Computed values

[r²SCAN+rVV10] BaLaAgTe3 (Pnma): density = 6.21 g/cm³, energy above competing phases = -35 meV/atom, cohesive energy = 4.42 eV/atom
[DFT (r2SCAN)] ScZr8Nb7C16 (P-1): density = 6.91 g/cm³, energy above competing phases = 2 meV/atom, cohesive energy = 7.62 eV/atom, states at Fermi level = 0.26 per eV per atom
[r²SCAN+D4] rhombohedral Sb2Se3: density = 5.83 g/cm³, energy above competing phases = 19 meV/atom; vs measured: Sb2Se3 (orthorhombic, Pnma): density 5.8 g/cm³
[r²SCAN+rVV10] Cu2Te (C2/m): density = 7.53 g/cm³, energy above competing phases = 12 meV/atom, cohesive energy = 3.64 eV/atom, states at Fermi level = 0.23 per eV per atom; vs measured: Cu2Te (phase not stated): density 7.27 g/cm³, cohesive energy 3.18 eV per atom (heats of formation)
[DFT (r2SCAN)] HoSbO4 (P-1): density = 7.83 g/cm³, energy above competing phases = -85 meV/atom
[DFT (r2SCAN)] BiCd2O2(AsO4) (Cmc21): density = 7.09 g/cm³, energy above competing phases = -26 meV/atom, cohesive energy = 3.84 eV/atom
[DFT-PBEsol] MnFe3Al4 (Im-3m): density = 5.84 g/cm³, energy above competing phases = 39 meV/atom, states at Fermi level = 0.79 per eV per atom
[r²SCAN+rVV10] Ag2ZnAlF7 weberite: density = 5.36 g/cm³, energy above competing phases = 2 meV/atom, cohesive energy = 4.19 eV/atom
[DFT (r2SCAN)] Rb3GdBr6 (C2): density = 3.23 g/cm³, energy above competing phases = 36 meV/atom, cohesive energy = 3.48 eV/atom
[r²SCAN+rVV10] Li2Ga7 (C2/m): density = 4.97 g/cm³, energy above competing phases = -26 meV/atom, cohesive energy = 2.94 eV/atom
[r²SCAN+rVV10] AgIn4GaSe8 (P-42m): density = 5.42 g/cm³, energy above competing phases = 10 meV/atom, cohesive energy = 3.35 eV/atom
[DFT (r2SCAN)] Ca3WO6 (P21/c): density = 5.18 g/cm³, energy above competing phases = 8 meV/atom, cohesive energy = 6.19 eV/atom
[DFT (r2SCAN)] MgCd2MnTe4 (Pmm2): density = 4.97 g/cm³, energy above competing phases = 9 meV/atom, cohesive energy = 2.71 eV/atom
[DFT (r2SCAN)] CaAg2SnSe4 (I-4): density = 4.84 g/cm³, energy above competing phases = 75 meV/atom, cohesive energy = 3.37 eV/atom
[DFT-PBEsol] RuO2 (P42/mnm): density = 7.17 g/cm³, energy above competing phases = -193 meV/atom, states at Fermi level = 0.57 per eV per atom; vs measured: density 6.97 g/cm³ (tetragonal, relative density)
[DFT (r2SCAN)] K2NiP2 (Cmcm): density = 2.71 g/cm³, energy above competing phases = -36 meV/atom, cohesive energy = 3.21 eV/atom
[DFT (r2SCAN)] Ti3O3N2 (Cmcm): density = 3.99 g/cm³, energy above competing phases = 14 meV/atom, cohesive energy = 6.61 eV/atom
[hybrid DFT (HSE06)] MnAl15W8O48 (C2): density = 6.69 g/cm³, energy above competing phases = 75 meV/atom
[r²SCAN+rVV10] PdRh2Nb4Te12 (C2/m): density = 7.26 g/cm³, energy above competing phases = -14 meV/atom, cohesive energy = 4.39 eV/atom, states at Fermi level = 0.09 per eV per atom
[DFT (r2SCAN)] BaAlBO4 (Cm): density = 4.19 g/cm³, energy above competing phases = 30 meV/atom, cohesive energy = 6.38 eV/atom
[DFT (r2SCAN)] Ba3Sc2O6 (I4/mmm): density = 5.38 g/cm³, energy above competing phases = -11 meV/atom, cohesive energy = 6.16 eV/atom
[DFT (r2SCAN)] Ga2Al4O9 (P-3c1): density = 4.88 g/cm³, energy above competing phases = 14 meV/atom, cohesive energy = 5.93 eV/atom
[DFT (r2SCAN)] theta-Al2O3: density = 3.62 g/cm³, energy above competing phases = 21 meV/atom, cohesive energy = 6.43 eV/atom; vs measured: density 3.56 g/cm³ (θ, 293 K); Al2O3 (rhombohedral, R-3c): cohesive energy 6.38 eV per atom (atomization enthalpy at 298 K, thermochemical cycle)
[r²SCAN+rVV10] LaAl2Ge2 (P-3m1): density = 5.04 g/cm³, energy above competing phases = -30 meV/atom, cohesive energy = 4.52 eV/atom, states at Fermi level = 0.35 per eV per atom
[DFT (r2SCAN)] Y4GaSe3 (R-3m), NM calculation: density = 5.63 g/cm³, states at Fermi level = 0.406 per eV per atom
[r²SCAN+rVV10] CaGa4O7 (C2/c): density = 4.45 g/cm³, energy above competing phases = 27 meV/atom, cohesive energy = 5.20 eV/atom
[r²SCAN+rVV10] Ca3N2 (Ia-3): density = 2.68 g/cm³, energy above competing phases = -67 meV/atom, cohesive energy = 4.25 eV/atom; vs measured: density 2.67 g/cm³ (α, X-ray)
[DFT (r2SCAN)] Nb2ReB2 (P4/mbm): density = 10.90 g/cm³, energy above competing phases = -37 meV/atom, cohesive energy = 7.24 eV/atom, states at Fermi level = 0.31 per eV per atom
[DFT (r2SCAN)] Gd2OSeF2 (P63/m): density = 7.44 g/cm³, energy above competing phases = -15 meV/atom, cohesive energy = 6.19 eV/atom
[DFT (r2SCAN)] Y4ThPd15 (P4/mmm): density = 10.42 g/cm³, energy above competing phases = 1 meV/atom, cohesive energy = 5.11 eV/atom, states at Fermi level = 0.24 per eV per atom
[DFT (r2SCAN)] Pr6SiN4 (Cmcm): density = 6.79 g/cm³, energy above competing phases = 9 meV/atom, states at Fermi level = 0.33 per eV per atom
[r²SCAN+rVV10] Sr3Ac2Sn4 (Pnma), NM calculation: density = 6.21 g/cm³, cohesive energy = 3.92 eV/atom